Calculated properties

trigonal SrYPd$_2$P$_2$ (space group #164) | r2SCAN meta-GGA | lightness (L*) 73 | redness (a*) 5 | CIELAB b* (+ yellow, − blue) 9 | C*$_{ab}$ 10
hexagonal Gd$_3$Mg$_3$PtGe$_2$ (space group #189) | r2SCAN meta-GGA | Gd 5d partial density of states at the Fermi level per eV per Gd atom 0.65 | Gd 4f partial density of states at the Fermi level per eV per Gd atom 0.031 | Pt 5d partial density of states at the Fermi level per eV per Pt atom 0.13 | Ge 4s partial density of states at the Fermi level per eV per Ge atom 0.005 | Ge 4p partial density of states at the Fermi level per eV per Ge atom 0.23
monoclinic Y$_6$Bi$_5$Te (space group #12) | r²SCAN+rVV10 | mean ε2 over 800–2500 nm (interband only, no Drude term) 3.9
chalcopyrite-ordered GaSb$_{0.5}$As$_{0.5}$ | r²SCAN+rVV10 | avg. Bader vol. (Ga) 18.5 Å³ | avg. Bader vol. (Sb) 35.1 Å³ | avg. Bader vol. (As) 29.2 Å³